Crystal	Symmetry	Method	Debye temperature Θ_D from the average sound velocity [K]
BaSrTiRuO6	F-43m	SevenNet-0 (machine-learned potential)	489.0
Ba3SiGe2O9	R-3m	r2SCAN	504.6